DFT results

crystal	space group	functional	VRH shear modulus G [GPa]	Hill Young's modulus E<sub>H</sub> [GPa]	elastic tensor component C<sub>11</sub> [GPa]	elastic tensor component C<sub>12</sub> [GPa]	elastic tensor component C<sub>13</sub> [GPa]	elastic tensor component C<sub>33</sub> [GPa]
Sr<sub>6</sub>Pt<sub>2</sub>Pd	No. 162	MACE-MPA-0 (machine-learned potential)	11.73	30.52	39.91	18.51	18.99	36.86